We ran DFT (PBEsol) on orthorhombic ScAsO4 in Pbcn and found that its E_f is -2.26 eV per atom. We ran SevenNet-l3i5 (machine-learned potential) on monoclinic La2Ag2ON3 in Pm and found that its E_f is -0.55 eV per atom. We ran DFT (PBEsol) on trigonal Au2CaBaP2 in P-3m1 and found that its E_f is -0.93 eV per atom. We ran MS2 on cubic NbAlO4 in F-43m (remark: doubtful: it includes the strain energy of another functional's geometry) and found that its E_f is -2.79 eV per atom. When tetragonal Ir2WTi3 in P4/mmm is calculated with MACE-MPA-0 (machine-learned potential), the E_f is -0.63 eV per atom. When orthorhombic CuTa4 in Fmmm is calculated with PET-OMAD-S (machine-learned potential), the E_f is 0.06 eV per atom. When Cs2RhClBr5 in I4mm is calculated with DFT (PBEsol), the E_f is -1.20 eV per atom. When monoclinic I2BrF in C2/m is calculated with TPSS (remark: doubtful: it includes the strain energy of another functional's geometry), the E_f is -0.48 eV per atom. We ran r²SCAN+D3(BJ) on Au2SnGeTe4 in Fmm2 (remark: doubtful: it includes the strain energy of another functional's geometry) and found that its E_f is 0.01 eV per atom. When monoclinic ordered Mg0.5Hg0.5Te in Cm is calculated with r²SCAN+rVV10 (remark: doubtful: it includes the strain energy of another functional's geometry), the E_f is -0.58 eV per atom. We ran HSE06 hybrid DFT on CoPd3Ni4 in P4/mmm (remark: doubtful: the cell isn't fully relaxed) and found that its E_f is -0.16 eV per atom. When cubic NbRb2Cl6 in Fm-3m is calculated with MACE-MPA-0 (machine-learned potential), the E_f is -1.76 eV per atom. As measured, it has a formation enthalpy of -1.864 eV/atom.